DFT results

a V_As centre in the near-interface region of Al2O3 on cation-terminated In0.5Ga0.5As(001) (4.9 Å into the In0.5Ga0.5As from interface 1, its upper cation-terminated (001) face against Al2O3) was studied in DFT-r2SCAN (remark: one site in one model; one charge is only metastable; includes a wider rearrangement of the stack; the same calculation in HSE06 missed its lab check), where its energy of the +3/+1 transition level relative to the valence-band edge of In0.5Ga0.5As equals -0.48 eV, its energy of the +2/+1 transition level relative to the valence-band edge of In0.5Ga0.5As equals -0.72 eV, its energy of the +1/0 transition level relative to the valence-band edge of In0.5Ga0.5As equals 0.55 eV, its energy of the +1/-1 transition level relative to the valence-band edge of In0.5Ga0.5As equals 0.50 eV, its energy of the 0/-1 transition level relative to the valence-band edge of In0.5Ga0.5As equals 0.46 eV and its energy of the -1/-2 transition level relative to the valence-band edge of In0.5Ga0.5As equals 0.88 eV. Within TASK, V_As near the interface of coherently strained In0.5Al0.5As on In0.5Ga0.5As(001) (8.1 Å into In0.5Al0.5As from interface 2, local environment 2 Al + 2 In) (remark: one site in one model; one charge is only metastable; the defect moves or rebonds away from this site; not converged with the cell's size; the same calculation in HSE06 missed its lab check) is found to have an energy of the -1/-3 transition level relative to the valence-band edge of In0.5Ga0.5As of 1.24 eV. Within DFT-HSE06, Ga vacancy point defect near the junction of InP(001) and In0.5Ga0.5As lattice-coherent with it in the plane (d = 2.3 Å from interface 1 into In0.5Ga0.5As, NN: 4 As) (remark: one site in one model; one charge is only metastable; the defect moves or rebonds away from this site; not converged with the cell's size; this method missed its lab check) is found to have an energy of the +1/-2 transition level relative to the valence-band edge of In0.5Ga0.5As of 0.53 eV, a (+1/-2) charge transition level below the CBM of In0.5Ga0.5As of -0.02 eV, an energy of the +1/-2 transition level relative to the valence-band edge of InP of 0.99 eV, a (+1/-2) charge transition level below the CBM of InP of 0.33 eV, an energy of the 0/-1 transition level relative to the valence-band edge of In0.5Ga0.5As of 0.73 eV and a (0/-1) charge transition level below the CBM of In0.5Ga0.5As of -0.22 eV.